Computed values

the gas-phase protolysis Si(CH3)3(N(CH3)2) + CH3SH → Si(CH3)2(N(CH3)2)(SCH3) + CH4 was studied in r²SCAN-D4//ωB97X-D3(BJ), where its reaction enthalpy ΔHr (298 K) equals -76.0 kJ mol⁻¹.
Within ωB97M-V//ωB97X-D3(BJ), the gas-phase protolysis PtH(CH3)2Cp + H2 → PtH2(CH3)Cp + CH4 (remark: this method missed its lab check on transition metals' reaction enthalpies) is found to have a reaction enthalpy ΔHr (298 K) of -80.1 kJ mol⁻¹, a free enthalpy of reaction ΔrG at 100 °C and 1 bar of -85.5 kJ mol⁻¹, a free enthalpy of reaction ΔrG at 200 °C and 1 bar of -86.6 kJ mol⁻¹, a free enthalpy of reaction ΔrG at 300 °C and 1 bar of -87.5 kJ mol⁻¹ and a free enthalpy of reaction ΔrG at 400 °C and 1 bar of -88.0 kJ mol⁻¹.
the gas-phase protolysis SiH3N(CH3)2 + H2O2 → SiH2(N(CH3)2)(OOH) + H2 was studied in ωB97M-V//ωB97X-D3(BJ), where its reaction enthalpy ΔHr (298 K) equals -98.7 kJ mol⁻¹, its free enthalpy of reaction ΔrG at 100 °C and 1 bar equals -80.7 kJ mol⁻¹, its free enthalpy of reaction ΔrG at 200 °C and 1 bar equals -76.0 kJ mol⁻¹, its free enthalpy of reaction ΔrG at 300 °C and 1 bar equals -71.5 kJ mol⁻¹ and its free enthalpy of reaction ΔrG at 400 °C and 1 bar equals -67.3 kJ mol⁻¹.
Within PBE0-D3(BJ)//ωB97X-D3(BJ), the homogeneous gas-phase reaction of the Sn(N(CH3)2)4 precursor with SiH4 (silylated product Sn(N(CH3)2)3(SiH3), byproduct HN(CH3)2) (remark: not checked against measurements) is found to have a reaction enthalpy ΔHr (298 K) of -31.6 kJ mol⁻¹.
Within PW6B95-D3(BJ)//ωB97X-D3(BJ), the gas-phase reaction ZnCl2 + (CH3)2NNH2 → Zn(CH3N(CH3)NH)Cl + HCl is found to have a reaction enthalpy ΔHr (298 K) of 104.2 kJ mol⁻¹.
the vapor-phase conversion of Ga(C2H5)3 and NH2 into Ga(CH3CH)(C2H5)2 and NH3 by an abstraction mechanism was studied in ωB97M-V//ωB97X-D3(BJ), where its reaction enthalpy ΔHr (298 K) equals -56.0 kJ mol⁻¹, its free enthalpy of reaction ΔrG at 100 °C and 1 bar equals -59.3 kJ mol⁻¹, its free enthalpy of reaction ΔrG at 200 °C and 1 bar equals -60.3 kJ mol⁻¹, its free enthalpy of reaction ΔrG at 300 °C and 1 bar equals -61.2 kJ mol⁻¹ and its free enthalpy of reaction ΔrG at 400 °C and 1 bar equals -62.2 kJ mol⁻¹.
Within PBE0-D3(BJ)//ωB97X-D3(BJ), the gas-phase protolysis RhCp(CO)2 + PH3 → Rh(PH2)(CO)2 + CpH (remark: the same calculation in ωB97M-V missed its lab check on transition metals' reaction enthalpies) is found to have a reaction enthalpy ΔHr (298 K) of 132.0 kJ mol⁻¹.
Within PW6B95-D3(BJ)//ωB97X-D3(BJ), Ir(hfac)(CO) + Si2H6 → Ir(SiH3)2(hfac)(CO) (gas phase, oxidative addition) (hfac: hexafluoroacetylacetonate) (remark: the same calculation in ωB97M-V missed its lab check on transition metals' reaction enthalpies) is found to have a reaction enthalpy ΔHr (298 K) of -283.8 kJ mol⁻¹.